DFT results

[r2SCAN+rVV10] ThCsSbTe [R3m]: shear modulus of elasticity = 17 GPa, modulus of elasticity in tension = 44 GPa